Computed values

We ran G0W0@ωB97X-D3(BJ)//ωB97X-D3(BJ) on gaseous SiMeI2 (name: diiodo(methyl)silicon) (remark: not checked against measurements) and found that its vertical ionization energy from occupied level 7 (counted from the HOMO, degenerate levels as one) is 11.0 eV, its vertical ionization energy from occupied level 8 (counted from the HOMO, degenerate levels as one) is 11.6 eV, its vertical ionization energy from occupied level 9 (counted from the HOMO, degenerate levels as one) is 11.8 eV, its vertical ionization energy from occupied level 10 (counted from the HOMO, degenerate levels as one) is 12.1 eV, its vertical ionization energy from occupied level 11 (counted from the HOMO, degenerate levels as one) is 12.3 eV and its vertical ionization energy from occupied level 12 (counted from the HOMO, degenerate levels as one) is 14.9 eV.

We ran RPBE on rescaled r2SCAN geometries on a freestanding 1.9 nm (10-10) film of Al3Pd2 (P-3m1) (16 atomic layers, Al-terminated on both sides, T = 300 K, transport along [1-210]) (remark: not checked against measurements) and found that its G_ball/W (ΔE_F = -0.2 eV) is 12.0 G₀/nm, its G_ball/W (ΔE_F = -0.1 eV) is 11.7 G₀/nm, its G_ball/W (ΔE_F = +0.1 eV) is 11.7 G₀/nm and its G_ball/W (ΔE_F = +0.2 eV) is 13.8 G₀/nm.

When a Ga atom (bonded to 5 O at 1.88 to 2.00 Å) in amorphous ternary oxide containing indium and gallium in a mole ratio of 1 to 5 (pristine, quenched model 7) is calculated with LAK on r2SCAN geometries (remark: such values missed their lab check; a learned potential made the glass), the C_Q(⁷¹Ga) is 3.8 MHz.

When an H atom (of a hydroxyl; nearest O at 0.965 and 2.73 Å; its O has Zn at 2.05 Å (which has 4 O), In at 2.14 Å (5 O)) at interstitial H (charge -1; as a hydroxyl; nearest metals Zn at 2.7 Å, In at 2.7 Å, Zn at 2.8 Å, Zn at 3.1 Å and Zn at 3.1 Å) in amorphous ternary oxide containing indium and zinc in a mole ratio of 1 to 2 is calculated with DFT-r2SCAN (remark: such values missed their lab check, which had only other elements; a learned potential made the glass; it may ionize in a larger cell; metals trap two of the electrons, and in HSE06 such forms are almost never as stable as charge +1; includes a lasting rearrangement of the glass), the ²H C_Q is 0.310 MHz and the asymmetry η_Q of the quadrupole coupling tensor is 0.06.

When InSb (space group F-43m) doped with 4.5×10²⁰ cm⁻³ N occupying 3.12% of the Sb sublattice (ordered neutral dopants, r2SCAN+rVV10 lattice parameters of the pristine host, spin-orbit coupling neglected) is calculated with HSE06 on r2SCAN geometries (remark: not checked against measurements; the doped cell's gap is inverted; the doped cell is a semimetal), the calculated bandgap from the top of the filled bands to the bottom of the empty bands in the doped cell, on the sampled k-mesh is 0.000 eV.

We ran DFT-r2SCAN on an O_{N}-B_{Si} pair in beta-N4Si3 (3-coordinate N site, mean N–Si bond length 1.74 Å, spin-only moments 1 μB (charge -1) and 0 μB (charge -2), charge -2 in a higher-lying local minimum) (remark: one charge is never the lowest (negative U); the pair isn't bound at some charges; such energies were too low in their lab check) and found that its E_abs for electron photoemission to the conduction band from q = -2 (vertical) is 2.17 eV and its vertical transition energy for radiative hole capture, initial charge state -2 is 2.82 eV.

When an ordered monolayer of the silanetriol C11H26O3Si (O-H* + R-Si(OH)3 → O-Si(OH)2R* + H2O, R = undecyl) on OH-terminated 4H-SiC(0001), one OH per outermost Si atom (coverage 3.49 molecules nm⁻², 2 per surface cell) is calculated with rev-vdW-DF2 (remark: this kind of calculation missed its lab check; on the hexagonally stacked one of this polytype's two terraces; the silanes aren't cross-linked), the monolayer thickness (top atom of the uncoated surface to top atom of the molecules, excluding H) is 11.1 Å.

We ran DFT-r2SCAN on diffusion of the pair of substitutional Ti and a vacancy on Al sites along the Σ11 (113)[1-10] symmetric tilt grain boundary in L12 Al3Sc (remark: not checked against measurements; not relaxed in its magnetic state) and found that its segregation energy referenced to the identical defect in bulk Al3Sc (negative values favor segregation) is -0.23 eV.

When the ligand-exchange pathway from IrCl3 + AlH(CH3)2 to IrHCl2 + Al(CH3)2Cl in the gas phase is calculated with PBE0-D3(BJ)//ωB97X-D3(BJ) (remark: not checked against measurements; strong spin-orbit coupling is left out), the Δ_rH(298 K) is -193.9 kJ/mol.

When the recoil ejection of SiO from the surface of Si0.5Ge0.5(100) (2×1), H-capped on every dimer atom, with 6.5 nm⁻² of extra O added (outward-normal kick to the whole SiO group incl. shared ligands, 1 Si-Ge, 2 Si-O and 1 O-Si bonds to the surface, Si 2.45 Å below the highest atom, 1.22 nm² cell, 0 K) is calculated with r2SCAN molecular dynamics (remark: not checked against measurements; the threshold for a recoil of one of its atoms alone could be quite different), the minimum recoil kinetic energy needed to escape the surface is 17.3 eV and the ratio of threshold recoil energy to frozen-atom removal energy is 1.39.

We ran RPBE//r2SCAN+rVV10 on the ligand transfer O* + CF4 → O-CF3* + F*, which hands F to a top In atom (originally bonded to 5 O) on bare bixbyite-type In2O3(111) (1.78 nm² supercell) (remark: not checked against measurements; the ligand ends on another atom) and found that its energy barrier from the adsorbed state is 2.59 eV, its ΔE_TS (relative to the separated reactants) is 2.80 eV, its reverse barrier is 3.88 eV and its max_(i<j) (E_j − E_i) along the reaction path is 2.80 eV.

We ran HSE06-D3//r2SCAN+rVV10 on Sn(NMe2)4 adsorbed on bare bixbyite Y2O3(111) (coverage 0.52 per nm², intact) (remark: not checked against measurements) and found that its binding energy to the surface (negative if bound) is -3.07 eV.